First-principles data

compound, space group, method, density of states at the Fermi energy [per eV per atom]
Mn4FeGa, "C2/m, #12", r2SCAN meta-GGA, 0.403
CaNiGe, Pnma, r2SCAN meta-GGA, 0.633
hexagonal close-packed Ba, -, r2SCAN meta-GGA, 1.534
YbAgS2, "I41/amd, #141", r2SCAN+rVV10, 0.95